Task: estimate the r2SCAN+rVV10 result for tetragonal RbTlI2 in P4/mmm, #123.
Answer: formation energy per atom -1.2 eV/atom

Task: estimate the r2SCAN+rVV10 result for Cu3NbSe2S2 in F-43m.
Answer: mass per unit volume 4.97 g/cm^3, energy relative to the most stable decomposition products 4 meV atom⁻¹ and cohesive energy (E_coh) 4.47 eV/atom

Task: estimate the PBEsol with the coupling to phonons result for Th2Tl in I4/mcm.
Answer: electronic specific heat coefficient γ 8.85 mJ/(mol K²)

Task: estimate the G0W0@r2SCAN (with r2SCAN's spin-orbit coupling added) result for LiSrP in P63/mmc.
Answer: theoretical G0W0+SOC direct–fundamental gap difference 0.10 eV

Q: What does G0W0@r2SCAN give for AgGaTeSe in Cc (start: r²SCAN)?
A: The lowest direct E_g^QP (G0W0 from r2SCAN) is 1.35 eV and the energy of the minimum direct gap above E_g in r²SCAN-based G₀W₀ is 0.00 eV.

Q: What does r2SCAN give for orthorhombic ZnGaAl in Cmcm, #63?
A: The atomic volume is 17 Å3/atom.

Q: What does GW (G0W0@r2SCAN) give for rhombohedral NaPbF3 in R3c, #161 (start: r²SCAN)?
A: The theoretical band gap is 7.3 eV.

Q: What does r2SCAN give for orthorhombic NaLaNb4O12 in Pmm2, #25?
A: The atomic volume is 13 Å3/atom.

Task: estimate the r2SCAN result for tetragonal Rh2InH2 in I4/mmm, #139.
Answer: formation energy per atom 0.0 eV/atom

Q: What does rev-vdW-DF2 give for monoclinic PbSc2Br4Cl4 in C2/m, #12?
A: The theoretical band gap is 2.1 eV.

Q: What does r2SCAN give for orthorhombic LiCa2Pt2 in Immm, #71?
A: The electrical resistivity of a square nanowire 8 nm wide at room temperature (r2SCAN) is 11.9 μΩ cm.

Task: estimate the r2SCAN result for triclinic Tl4(OH)Cl3 in P1, #1.
Answer: atomic volume 27 Å3/atom

Q: What does a calculation of effective masses (r2SCAN on HSE06's structure, without spin-orbit coupling) give for rhombohedral Ba2BiSbO6 in R-3, #148?
A: The minimum eigenvalue of the hole effective-mass tensor is 0.81 m_e, the highest hole effective mass in any crystal direction is 0.83 m_e, the separation ΔE between the top valence band and the next lower band at the hole band edge is 1.18 eV, the minimum CB to CB+1 separation ΔE_min around the CBM is 2.23 eV, the minimum energy spacing between the highest and second-highest valence bands near the band edge is 1.09 eV and the magnitude of the exchange splitting of the conduction band edge is 0.00 eV.

Q: What does HSE06 give for hexagonal KZn(CO3)F in P-6, #174?
A: The theoretical band gap is 6.3 eV.

Task: estimate the PBEsol result for Zn2H4C(CO3)2 in Cm.
Answer: atomic volume 10 Å3/atom

Q: What does r2SCAN give for LiSc2In in Fm-3m?
A: The atomic volume is 22 Å3/atom.

Q: What does r2SCAN give for orthorhombic Rb2WMo2O10 in P212121, #19?
A: The formation energy per atom is -2.3 eV/atom.

Q: What does PBE give for Ba4Hg3 in I-43d?
A: The mass per unit volume is 6.46 g/cm^3, the energy relative to the most stable decomposition products is 75 meV atom⁻¹, the cohesive energy (E_coh) is 1.56 eV/atom and the total DOS at the Fermi energy is 1.74 per eV per atom.

Task: estimate the r2SCAN+rVV10 result for rhombohedral Ga2Se3 in R3m, #160.
Answer: electron density-of-states effective mass 0.73 m_e, m*_e along the lightest axis 0.29 m_e, electron effective mass in the heaviest direction 0.33 m_e, splitting between the lowest and next conduction bands at the conduction band minimum 1.04 eV, hole density-of-states effective mass 3.89 m_e and minimum eigenvalue of the hole effective-mass tensor 0.41 m_e

Task: estimate the r2SCAN result for trigonal Zr3TiPb2N2 in P3m1, #156.
Answer: magnetic moment 0.0 μB per atom

Q: What does r2SCAN give for Ag2PdCl6 in R-3?
A: The m*_e along the lightest axis is 1.78 m_e, the electron effective mass in the heaviest direction is 2.081 m_e, the electron density-of-states effective mass is 6.576 m_e, the splitting between the lowest and next conduction bands at the conduction band minimum is 0.36 eV, the minimum eigenvalue of the hole effective-mass tensor is 3.077 m_e and the highest hole effective mass in any crystal direction is 11.74 m_e.

Q: What does PBEsol give for rhombohedral ZnGa2ZrN4 in R3m, #160?
A: The mass per unit volume is 6.23 g/cm^3.

Task: estimate the phonons alone in PBEsol, at 300 K result for hexagonal ThGa2 in P6/mmm, #191.
Answer: electron MFP at room temperature 21.9 nm

Task: estimate the a learned potential, quasi-harmonic to first order, on a structure that the potential relaxed and DFT didn't result for cubic LaMgRh2 in Fm-3m, #225.
Answer: α_c (300 K, MLIP) 12.1 ×10⁻⁶ K⁻¹